compound  space group  system  functional  remark  formation energy with the Fermi level at midgap [eV]
monoclinic GaTe  C2/m  Se on Te's site, site 4i at 0.34 0 0.32, in the growth that favours it most  r²SCAN+rVV10 with HSE06 band edges  -  0.09
Cd2SiAs4  Pnma  missing As atom, site 4c at 0.1 0.25 0.96, in the growth that favours it most  r²SCAN with HSE06 band edges  further charges may be stable  2.10